Computed values

L12 Pt3Ti (Pm-3m), In_Ti, 1/8 substitution; rMS-RPBEl (remark: doubtful: it includes the strain energy of another functional's geometry); substitution energy 1.6 eV
SnBr2 (P-3m1), sheet, 1 layer; HSE; electron affinity 4.0 eV
Pt2Pd3Cu (P4/mmm), (101) surface, 10.7 Å film; HSE12s; calculated band gap 0.0 eV
Cu2GdO4 (I41/a), neutral Gd_Cu, 28-atom supercell, referenced to the pure elements; GGA-PBEsol; formation energy -5.0 eV